{"formula": "thermally activated (plasma-free) ALD of CoSi2 on CoSi2(111) with Si termination, half-cycles in the order Co2(CO)8, Si2H6", "case": "doses: 10 Pa for 2 s then 100 Pa for 10 s, with 5 s purges", "xc": "a mean-field microkinetic model on rev-vdW-DF2 (worse than guessing on published processes)", "remark": "this model missed its lab check; growth from the precursor alone may be false; the model has no sink for the precursor's carbon, so any that stays limits growth; no growth of CoSi2, with solid SiC favoured; that may be false, as this functional puts deposition too far uphill", "net Co gain per ALD cycle at a substrate temperature of 100 °C [atoms/nm²]": 0.00, "net Si gain per ALD cycle at a substrate temperature of 100 °C [atoms/nm²]": 0.00, "net Co gain per ALD cycle at a substrate temperature of 200 °C [atoms/nm²]": 0.00, "net Si gain per ALD cycle at a substrate temperature of 200 °C [atoms/nm²]": 0.00}